Ti₄Nb₃Al₉ (P4/mmm, #123) by PBEsol => N(E) within ~0.4 eV of EF 0.640 states/eV per atom
vulcanite (CuTe) (Pmmn), neutral O interstitial, 32-atom cell by PBE+D3(BJ) => N(E) within ~0.4 eV of EF 0.369 states/eV per atom